[harmonic transition-state theory on optB88-vdW//rev-vdW-DF2] *H2O + *I → *HI + *OH on Ru(0001) (remark: the same calculation in rev-vdW-DF2 missed its lab check on barriers): log10 of the forward rate constant in s⁻¹ at 200 °C, per site at unit coverages = -5.8, log10 of the forward rate constant in s⁻¹ at 300 °C, per site at unit coverages = -2.7, log10 of the forward rate constant in s⁻¹ at 400 °C, per site at unit coverages = -0.5, log10 k_b (s⁻¹ per site, unit coverages) at 300 °C = 12.4
[harmonic transition-state theory on optB88-vdW//rev-vdW-DF2] reaction Mo(N(CH3)2)4* → Mo(CH3NCH2)(N(CH3)2)3* + H* on Mo(110) precovered with 1.7 N(CH3)2 per nm², in-plane cell area 1.75 nm² (remark: the same calculation in rev-vdW-DF2 missed its lab check on clean surfaces' barriers; may be too fast, as any rise to the separated fragments isn't counted): log10 of the forward rate constant in s⁻¹ at 200 °C = 9.0, log10 of the forward rate constant in s⁻¹ at 300 °C = 9.6, log10 of the forward rate constant in s⁻¹ at 400 °C = 10.0, log10 of the reactive sticking probability at 300 °C, assuming no blocking by the layer = 0.0
[harmonic transition-state theory on r2SCAN+rVV10//rev-vdW-DF2] H loss from cyclo[CCCH2CHCHCHCH2CH]* to the surface, giving cyclo[CCCH2CHCHCCH2CH]* + H*, on Rh(211) (remark: the same calculation in rev-vdW-DF2 missed its lab check on barriers; the slab's lower magnetic state isn't used): log10 of the forward rate constant in s⁻¹ at 200 °C = 4.3, log10 of the forward rate constant in s⁻¹ at 300 °C = 5.8, log10 of the forward rate constant in s⁻¹ at 400 °C = 6.9, log10 k_b (s⁻¹ per site, unit coverages) at 300 °C = 6.9